When Hg2SeS (space group I-42d) (temperature: 300, bands: hse06) is calculated with Boltzmann transport at a constant relaxation time (r²SCAN's bands fitted to HSE06's, with spin-orbit coupling), the S (undoped, T = 300 K) is -76 uV/K.
When Sr3Bi2O (space group Pbam) (temperature: 300, bands: hse06) is calculated with Boltzmann transport at a constant relaxation time (r²SCAN's bands fitted to HSE06's, with spin-orbit coupling), the S (undoped, T = 300 K) is -47 uV/K.